{"compound": "Pt", "space_group": "Fm-3m", "system": "Ta on Pt's site at the 1/2⟨110⟩ 60° dislocation, Burgers vector 1/2⟨110⟩, line along ⟨110⟩, glide plane (111), one defect per 8.3 Å of line", "method": "PBEsol", "nearest-neighbor distance of Ta in the bulk [Å]": 2.74, "Lowdin charge of Ta, bulk [e]": 0.20}
{"compound": "Si", "space_group": "Fd-3m", "system": "interstitial Ta at the perfect 60° dislocation, Burgers vector 1/2⟨110⟩, line along ⟨110⟩, glide plane (111), core structure: glide set, with a 5/7 ring and its core atoms paired along the line, one defect per 15.4 Å of line", "method": "r2SCAN", "nearest-neighbor distance of Ta in bulk, q = 0 [Å]": 2.45, "net charge on the tantalum atom from Löwdin population analysis, for the bulk defect with total charge 0 [e]": 0.03, "m_Hirshfeld(Ta) in the bulk, q = 0 [μ_B]": 0.33, "relaxation volume in the bulk, charge state 0 [Å^3]": 6.5}